Compound  Symmetry  System  experiment  Functional  Remark  Magnetic moment per atom [μ_B/atom]
CrNi5  Amm2, No. 38  -  -  DFT-r2SCAN  doubtful  0.71
ScMnRh2(1 1 0)  Fm-3m, No. 225  thickness t = 6.5 Å  -  DFT-PBEsol  -  1.06
PtNi6Zn2(1 0 0)  C2/m, No. 12  thickness t = 3.8 Å  -  DFT-PBEsol  -  0.41
CrTaC2  P4/mmm  (110) surface, 8.6 Å film  -  DFT (LDA)  doubtful  0.00
rhombohedral EuOF(0001)  -  thickness t = 12.8 Å  -  DFT-PBEsol  -  2.00
CoGe(1 0 0)  Pnma, No. 62  thickness t = 10.7 Å  -  DFT-HSE06  doubtful: the cells may be in different spin or electronic states, so their differences needn't come from the stated change  0.69
Rb2AgNiF6(1 1 0)  Fm-3m, No. 225  thickness t = 11.9 Å  -  DFT-PBEsol  -  0.10
IrNiO4(1 1 0)  I41md, No. 109  thickness t = 8.8 Å  -  DFT-PBEsol  doubtful  0.02
Ru2Co  P-3m1  (0001) surface, 18.9 Å film  -  DFT (LDA)  -  0.19
Pt2NiAg(11-20)  R-3m, No. 166  thickness t = 8.2 Å  -  DFT-r2SCAN  -  0.45
Ba2CoN2  -  thin (001)-oriented layer, approximately 13 Å thick, indexed in the ordered unit cell, with O on the outermost N sites  -  DFT-PBEsol  -  0.40
Hf5Cr3Zn4N4  Cm, No. 8  -  -  DFT-HSE06  -  0.53
Al2CoCu2  Fmmm, No. 69  -  -  TM  -  0.11
Rh2Ni3(10-11)  R-3m, No. 166  thickness t = 4.5 Å  -  DFT-HSE06  doubtful  1.06
ordered Mn2Ga0.5Al2.5(1 0 0)  C2/m, No. 12  thickness t = 11.8 Å  -  DFT-PBEsol  -  0.83
Y2NiGe  -  thin (010)-oriented layer, approximately 8 Å thick, indexed in the ordered unit cell, with Fe on the outermost Ni sites  -  DFT-HSE06  -  0.25
PtNi3(0 1 0)  C2/m, No. 12  thickness t = 7.8 Å  -  mBEEF  -  0.73
EuTiO3Cl  -  (100) film, about 9 Å thick, with S for the outermost O  -  DFT-HSE06  -  1.00
CoNi3  R-3m  -  CoNi3 (Fm-3m): saturation moment per atom = 0.9 μB (extrapolated to 0 K and infinite field, magnetic induction)  DFT-HSE06  -  1.10
CrFeSb4  P2/m  (110) surface, 8.3 Å film  -  DFT-r2SCAN  -  0.99
YCuMnTe3  Cmcm, No. 63  freestanding sheet, number of layers: 2  -  DFT (LDA)  -  0.80
MnTeMoO6  P21212  -  -  DFT-r2SCAN  not the ground state  0.56
MgLa2VO6(11-20)  R-3, No. 148  thickness t = 11.1 Å  -  DFT-PBEsol  -  0.10
Sc2Ni6Si  -  thin (100)-oriented layer, approximately 8 Å thick, indexed in the ordered unit cell, with Co on the outermost Ni sites  -  DFT-HSE06  -  0.54
Ni6InAl  P4/mmm  -  -  DFT-PBEsol  -  0.16
Fe3Co2(1 1 0)  P4/mmm, No. 123  thickness t = 7.9 Å  -  DFT-r2SCAN  -  2.45
Fe2Pt  -  thin (001)-oriented layer, around 11 angstroms thick, outermost iron swapped out for cobalt  -  DFT-r2SCAN  -  1.98
Li4NpO5  I4/m  -  -  DFT-r2SCAN  -  0.10
CoCuInBi(1 1 0)  Pmc21, No. 26  thickness t = 6.4 Å  -  WC  -  0.26
DyTlSe2  R-3m  -  -  DFT-PBEsol  -  1.23
RuInO4  -  thin (001)-oriented layer, approximately 8 Å thick, indexed in the ordered unit cell, with S on the outermost O sites  -  DFT-HSE06  -  0.06
PuBr3-type NdBr3  -  freestanding sheet, 1-layer slab  -  mTASK  -  0.75